Simulation summary

Task: estimate the SCAN result for MgAgAl4 (C2/m) (+1.6% biaxial strain in the (001) plane).
Answer: calculated bandgap 0.00 eV

Q: What does DFT-r2SCAN give for Si2CGe (P3m1)?
A: The calculated bandgap is 0.00 eV.